Crystal  System  Theory  Remark  Result
a regular Si atom (as a self-trapping site) near the interface of amorphous HfO2 on amorphous SiO2  2.2 Å into the amorphous SiO2 from interface 1, at a site bonded to 4 O, Fermi level at the VBM of amorphous HfO2  r²SCAN  one site in one model; not checked against measurements  formation energy relative to the as-built neutral site at charge 0 0.00 eV
regular arsenic-arsenic bond near the interface of Al2O3 with the arsenic-terminated (001) face of GaAs  1.0 Å into the GaAs from interface 1, the upper As-terminated (001) face of GaAs against Al2O3, at a site bonded to 1 As + 2 Ga, Fermi level at the VBM of GaAs  HISS  one site in one model; not checked against measurements  formation energy relative to the as-built neutral site at charge 0 -0.02 eV; formation energy relative to the as-built neutral site at charge -1 1.70 eV